First-principles data

At the HSE06 on r2SCAN geometries level, an In atom (with a share of the trapped electrons; neighbours O at 2.05, 2.12, 2.17 and 2.18 Å; nearest metal In at 3.05 Å; 4.28 Å from the defect) at interstitial H (charge -1; as a hydroxyl; nearest metals Zn at 2.3 Å, In at 2.5 Å, In at 2.6 Å, In at 2.7 Å and In at 2.9 Å) in InGaZnO<sub>4</sub> quenched into the amorphous state at 270 K ps⁻¹ (remark: such values missed their lab check, which had only other elements; a learned potential made the glass; metals trap two of the electrons, and in HSE06 such forms are almost never as stable as charge +1) shows a C_Q (e²qQ/h) of ¹¹⁵In of 295 MHz and a η<sub>Q</sub> of 0.46.
According to HSE, Os on the In site in bixbyite In<sub>2</sub>O<sub>3</sub> (space group Ia-3) (lowest-energy configuration for each charge state) (remark: the supercell may bias an open shell's anisotropy; not checked against measurements) has a change in defect formation energy at -1.5% volumetric strain under hydrostatic deformation, charge state +3, Fermi level at the VBM of 10 meV, a change in defect formation energy at +1.5% volumetric strain under hydrostatic deformation, charge state +3, Fermi level at the VBM of -15 meV, a change in defect formation energy at -2% biaxial strain in the (001) plane, most favorable orientation, charge state +3, Fermi level at the VBM of 77 meV, a change in defect formation energy at +2% biaxial strain in the (001) plane, most favorable orientation, charge state +3, Fermi level at the VBM of 25 meV, a change in defect formation energy at -1% strain under uniaxial stress along [110] for charge state +3, most favorable orientation, Fermi level at the VBM of 9 meV and a change in defect formation energy at +1% strain under uniaxial stress along [110] for charge state +3, most favorable orientation, Fermi level at the VBM of -14 meV.
At the rev-vdW-DF2 level, RhCp(CO)2 adsorbed on Rh(111) precovered with 12.7 H per nm² (surface cell area 1.57 nm²) (remark: this method missed its lab check on clean surfaces) shows an adsorption energy ΔE<sub>ads</sub> (exothermic negative) of -2.58 eV.
At the ωB97M(2) with measured sublimation enthalpies and rev-vdW-DF2's formation energy of the solid level, the reaction Ru(acac)3(g) + 1/2 Si2H6(g) → RuSi(s) + 3 CH3CHO(g) + 3 C2H4(g) + 3 CO(g) (acac: acetylacetonate) (remark: the same calculation in ωB97M-V missed its lab check) shows a reaction enthalpy ΔH at T = 298 K of 2.76 eV.
According to rev-vdW-DF2, the transition state for diffusion of N into the Si-terminated C54-TiSi2(111) surface (axes a < b < c, 1.5 N atoms/nm², between its most stable site on the surface and that up to 2.15 Å deep) (remark: the clean surface is partly reconstructed) has a greatest distance moved by a host atom of 0.56 Å and a host-lattice distortion energy E<sub>dist</sub> of 0.80 eV.
At the HSE06 on r2SCAN geometries level, an O atom (bonded to 2 In, 1 Ga and 1 Zn; to 2 In, 2 Ga and 1 Zn without the defect; 2.35 Å from the defect) at an O vacancy (charge 0; the missing O was bonded to 2 In and 1 Ga; nearest metals Ga at 1.4 Å, In at 1.8 Å, In at 2.3 Å, Zn at 2.7 Å and Zn at 3.4 Å) in amorphous indium gallium zinc oxide with an atomic ratio of In:Ga:Zn = 4:2:3 (remark: such values missed their lab check; a learned potential made the glass) shows a ¹⁷O NMR quadrupolar coupling parameter C_Q of 2.34 MHz.
At the HISS level, V_O near the a-Al<sub>2</sub>O<sub>3</sub>/a-InGaZn<sub>4</sub>O<sub>7</sub> interface (6.4 Å into the amorphous InGaZn4O7 from interface 1, total charge +2, reaction: H in the O vacancy + H on a nearby anion → the vacancy + H2) (remark: one path at one site in one model; the end is hardly a minimum; the products have a lower arrangement; not checked against measurements) shows a reverse energy barrier of 0.02 eV and a reaction energy of 1.29 eV.
At the HSE06 on r2SCAN geometries level, a Ga atom (bonded to 4 O at 1.83 to 1.86 Å) in amorphous indium gallium zinc oxide with an atomic ratio of In:Ga:Zn = 2:1:2 (defect-free quenched configuration #2) (remark: such values missed their lab check; a learned potential made the glass; the sign means little, as η is near 1) shows a C_Q(⁷¹Ga) of 10.3 MHz.
According to HISS, substitutional N at the O site in a-InGaZnO with In:Ga:Zn = 1:4:1 (site: O, original bonds: O–Ga 1.85 Å, O–Ga 1.91 Å, O–Ga 2.01 Å) (remark: a learned potential made the glass; not checked against measurements, and a related check on crystals missed; a single hole may be bound too weakly; one site in one model) has an effective two-electron correlation energy (U_eff) of -0.57 eV.
At the a mean-field microkinetic model on r2SCAN+rVV10//rev-vdW-DF2 (worse than guessing on published processes) level, thermal ALD of RhSi on Si-terminated MnP-type RhSi(011) (b < a < c) using RhCl3 followed by SiH4 and then H2 (doses: 10 Pa for 2 s then 100 Pa for 10 s then 100 Pa for 10 s, with 5 s purges) (remark: this model missed its lab check; growth from the precursor alone may be false; some by-products' volatility is assumed; saturation is unsure, as dense layers rebuild the surface; self-limited growth; the amount may depend on the film's assumed reach) shows a net Rh atom uptake per ALD cycle at 200 °C of 4.4 atoms/nm² and a net Si atom uptake per ALD cycle at 200 °C of 5.8 atoms/nm².
According to PBEsol + Boltzmann transport with a constant mean free path, LuAuAl (space group P-62m) (r2SCAN-relaxed structure) (remark: not checked against measurements) has a transverse orbital magnetoresistance Δρ/ρ at Bλ = 100 T nm (averaged over three axes) of 1.8 %, a transverse orbital magnetoresistance Δρ/ρ at Bλ = 1000 T nm (averaged over three axes) of 40 %, an orbital Δρ/ρ (B ∥ I, three-axis average, Bℓ = 100 T nm) of 0.73 % and an orbital Δρ/ρ (B ∥ I, three-axis average, Bℓ = 1000 T nm) of 14 %.
At the r²SCAN level, an O atom (bonded to 4 Zn at 1.91 to 2.18 Å) in amorphous In-Zn oxide (In:Zn = 1:3) (defect-free, quenched sample 3) (remark: such values missed their lab check; a learned potential made the glass) shows a ¹⁷O NMR quadrupolar coupling parameter C_Q of 2.71 MHz and a η<sub>Q</sub> of 0.57.
According to transition-state theory on rev-vdW-DF2//r2SCAN+rVV10, the etch step (*N)2(*NH)Si(OH) + HF(g) → (*N)2(*NH)SiF + H2O(g) (HF replacing OH) on (0001) face of beta-Si<sub>3</sub>N<sub>4</sub> carrying 6.0 NH<sub>2</sub> and 6.0 NH groups per square nanometer (1.50 nm² surface cell) (remark: r2SCAN+rVV10 missed its lab check on barriers) has a base-10 logarithm of the reaction rate in s⁻¹ per unoccupied site, starting from the gaseous reactant at 1 Torr and 250 °C of -7.3, a base-10 logarithm of the reaction rate in s⁻¹ per unoccupied site, starting from the gaseous reactant at 1 Torr and 600 °C of -3.4, a log10 of the rate constant in s⁻¹ for reaction from the adsorbed state at 25 °C of -15.9, a log10 of the rate constant in s⁻¹ for reaction from the adsorbed state at 250 °C of -3.9 and a log10 of the rate constant in s⁻¹ for reaction from the adsorbed state at 600 °C of 2.5.
According to GGA-PBEsol, polar orthorhombic (Pca21) Hf0.5Zr0.5O2 with Ce on 12.5% of the cation sites ((001) film at 0% biaxial strain, one quasi-random Hf14Zr14Ce4O64 cell, single domain, axis 1 the long one and 3 along the polarization as counted from fluorite) (remark: not checked against measurements) has an elastic tensor component C<sub>44</sub> of 79 GPa, an elastic tensor component C<sub>55</sub> of 77 GPa and an elastic tensor component C<sub>66</sub> of 111 GPa.
According to r2SCAN+rVV10//rev-vdW-DF2, the reaction Ru(PhEt)(chd)* → Ru(cyclo[C(CHCH3)CHCHCHCHCH])(chd)* + H* on Ru(0001) precovered with 5.0 O per nm² (1.59 nm² cell, PhEt: ethylbenzene, chd: 1,3-cyclohexadiene) (remark: the same calculation in rev-vdW-DF2 missed its lab check on clean surfaces' barriers; any barrier to entering the layer is left out) has a transition-state energy relative to the gas-phase reactant of -1.78 eV.
According to ωB97X-D3(BJ), the formation of WOCl<sub>3</sub> and HCl from WOCl<sub>4</sub> and a free H atom via gas-phase abstraction has a molar reaction entropy Δ<sub>r</sub>S at T = 298 K and p = 1 bar of 68.9 J/(mol K) and a zero-point energy correction to the reaction enthalpy of 12.2 kJ mol⁻¹.
At the transition-state theory on rev-vdW-DF2//r2SCAN+rVV10 level, tricarbonyl(cycloheptatriene)molybdenum adsorbed on a full inhibitor layer of ethanol (bound by EtOH + OH* → C2H5O* + H2O; 5.4 per nm²), less one molecule per cell, on amorphous Al2O3 with 7.2 OH per nm² (1.11 nm² cell) (remark: not checked against measurements; one patch of a glass that a learned potential made; the slab has a lower form; with estimated vibrations) shows an Arrhenius activation energy of molecular desorption at 250 °C of 0.79 eV, a log10(k<sub>des</sub>/s⁻¹) for molecular desorption at 150 °C of 9.8, a log10(k<sub>des</sub>/s⁻¹) for molecular desorption at 250 °C of 11.6 and a log10(k<sub>des</sub>/s⁻¹) for molecular desorption at 350 °C of 12.8.
According to rev-vdW-DF2, the reaction AlH(N(CH3)3)* → Al(N(CH3)3)* + H* on Cu(111) (remark: this method puts whole depositions too far uphill) has a Δ<sub>r</sub>E for separately adsorbed species of 0.10 eV.
According to HSE, a Si dangling bond (three C back bonds) near the interface of SiO<sub>2</sub> with the polar faces of 4H-SiC (0.8 Å into the 4H-SiC from interface 1, the Si face, (0001), of 4H-SiC against SiO2, total charge 0, reaction: Si-H + NH3 → Si-NH2 + H2) (remark: one path at one site in one model; the bonds that change differ from those named; more than one step, with one saddle converged; not checked against measurements) has a ΔE<sub>TS</sub> relative to a lone neutral passivated DB and NH<sub>3</sub> gas of 2.32 eV.
At the transition-state theory on HSE06-D3(BJ)//r2SCAN+rVV10 level, the reaction O-H* + MoCl5 → O-MoCl4* + HCl at a full inhibitor layer of 2,2,6,6-tetramethyl-3,5-heptanedione (enol) (bound by Hthd + OH* → C11H19O2* + H2O; 1.4 per nm²) on amorphous SiO<sub>2</sub> with 4.1 OH/nm² (1.45 nm² periodic slab, gas held at 10 Pa) (remark: not checked against measurements; one patch of a glass that a learned potential made; the reference layer relaxed to a lower form; the slab has a lower form; with estimated vibrations) shows an Arrhenius activation energy of the reaction from the adsorbed state at 400 °C of 1.04 eV, a lg(k/s⁻¹) for the reaction starting from the adsorbed state, 400 °C of 3.4, a log10 of the reverse rate constant in s⁻¹ at 400 °C of 10.2 and a log10 of the reaction probability at 400 °C of -8.2.
At the r²SCAN level, Pca2_1 ZrO<sub>2</sub>:(La,Ti) with 12.5% La and 6.25% Ti on the cation sublattice and 3.12% charge-compensating V_O on the O sublattice (cell and ions relaxed to zero stress, single Zr<sub>26</sub>La<sub>4</sub>Ti<sub>2</sub>O<sub>62</sub> SQS cell) (remark: not checked against measurements; the polar phase is strongly distorted) shows a B<sub>VRH</sub> of 177 GPa and a G<sub>H</sub> of 65 GPa.
At the B3LYP-D4/C-PCM level, the second intermediate in the aqueous cleavage of the Si-N bond of Si(OH)2-NH in the ring Si(OH)2NH(SiH2NH) (a cluster model of silicon nitride) by water (helped by H3PO4) (3 further explicit waters, etchant at 1 mol/L, associative path; at this point: adduct) shows a length of the Si–N bond to the leaving group of 2.036 Å.
At the ωB97X-D3(BJ) level, gaseous CH3F (name: fluoromethane) shows a ZPE of 1.075 eV, a smallest harmonic wavenumber of 1085 1/cm and a max. harmonic vib. freq. of 3145 1/cm.
At the scalar-relativistic CCSD(T) level, an isolated Si⁰–Cr⁰ atom pair (lowest electronic state found, relative to the separated-atom limit) (remark: not checked against measurements) shows an interaction energy at a separation of 1.8 Å of 0.416 eV and an interaction energy at a separation of 2 Å of -0.752 eV.
At the LC-ωPBE-D3(BJ)/SMD//B3LYP-D4 level, the aqueous reaction HF + H6F2O4Si4 (SMILES F[Si]1(F)O[SiH2]O[SiH2]O[SiH2]O1) → SiF3(OSiH2OSiH2OSiH2OH) (undissociated molecules at 1 mol/L in pure water, no explicit solvent) (remark: checked against only a few measurements; the continuum hydrates HF too weakly) shows a free energy of reaction ΔG<sub>r</sub> (T = 25 °C) of 14.2 kJ mol⁻¹.
At the r2SCAN-D4//ωB97X-D3(BJ) level, gaseous MoO2Cl(NEtMe) (name: chloro(ethylmethylamido)dioxomolybdenum) (remark: not checked against measurements) shows an IE_v of 9.18 eV, an E(neutral) − E(anion) with both at the neutral equilibrium geometry of 0.50 eV, an EA_ad of 1.44 eV and a negative-ion vertical detachment energy of 2.25 eV.
According to r2SCAN+rVV10, the band of the antisymmetric Al-N stretch of NH bonded to three Al (mixed with the skeletal bend at NH bonded to three Al; skeletal bend at Al bonded to four N; 9 modes per cell) on NH<sub>2</sub>/H-terminated AlN(10-10) (one NH<sub>2</sub> on each surface Al, one H on each surface N) (cell area 0.9 nm²) has an ω<sub>harm</sub> (intensity-weighted mean) of 656 1/cm and a harmonic frequency ω of the deuterated analog (D for H) of 617 1/cm.
At the r2SCAN+rVV10 level, wurtzite ZnO alloyed with Mg at 33.3% of the cation sites ((0001) film, +1% biaxial strain, one Zn<sub>32</sub>Mg<sub>16</sub>O<sub>48</sub> SQS) (remark: not checked against measurements) shows a c-axis longitudinal speed of sound under open-circuit conditions of 6.62 km s⁻¹.
According to GGA-PBEsol, randomly placed interstitial C atoms in W (space group Im-3m) (6.0 for every 100 atomic sites of the perfect crystal) has a minimum C–C nearest-neighbor distance of 2.80 Å, a closest C···W contact of 1.86 Å and a minimum W–W nearest-neighbor distance of 2.46 Å.
According to ωB97M-V/SMD//B3LYP-D4, the intermediate in the aqueous oxidation of the Si-H bond of Si(OSiH3)(SiH3)2-H (a cluster model of silicon's native oxide) by peracetic acid (3 further explicit waters, etchant at 1 mol/L, multistep oxidation; at this point: adduct) has a WBI(Si–H_leaving) of 0.89, a central Si atomic charge (IAO) of 0.69 e and a charge of the departing H atom in the intrinsic atomic orbital basis of -0.17 e.
According to ωB97M-V/SMD//B3LYP-D4, the aqueous cleavage of the Si-O bond of Si(C2H5)(OH)2-OSiH3 (a cluster model of a low-k film or a silane's monolayer) by acid hydrolysis with H3O⁺ (3 additional explicit water molecules, 1 M etchant, associative mechanism) (remark: this method missed its lab check; probably too high, as the hydronium must stay beside the bond) has a contribution of the gas-phase electronic energy to Δ‡G at T = 25 °C of -9.2 kJ mol⁻¹, an implicit solvation term in ΔG‡ (25 °C) of 35.2 kJ mol⁻¹, a zero-point energy contribution to the Gibbs free energy of activation at 25 °C of 5.6 kJ mol⁻¹, a thermal correction to ΔH‡ at 25 °C (ZPE not included) of -4.9 kJ mol⁻¹ and an entropy term (-TΔS) of the free energy barrier at 25 °C of 64.3 kJ mol⁻¹.
At the ωB97X-D3(BJ) (ωB97X-V for some structures) level, the gas-phase reaction Ru(C6H6) + Si(OH)(NH2)3 → RuH(OSi(NH2)3)(C6H6) (second reactant: a molecular model of a silanol on nitride; surface modeled: silicon nitride) (remark: another of the model's groups binds in the highest saddle, which may lie too low) shows an entropy of activation at 298 K and 1 bar (singlet pathway, from separated reactants) of -196.2 J/(mol K) and a zero-point vibrational energy contribution to the enthalpy of activation from separated reactants along the singlet path of -1.4 kJ mol⁻¹.